Computed values

Crystal	Symmetry	Case	Method	Remark	Result
ordered Cd₀.₅Zn₀.₅O	P3m1	N_{O} (next to 3 Cd and 1 Zn), under -2.4% of biaxial strain in the (0001) plane (on the ordered crystal's own axes), 25% N	PBE	doubtful: the moment doesn't fit the electron count, so bands are partly filled on this k-mesh	total spin moment per cell 0.802 Bohr magnetons; maximum spin magnetic moment on a single atom 0.483 Bohr magnetons
In₂GaAl₃P₆	P31m	-	LAK	-	calculated Eg 2.25 eV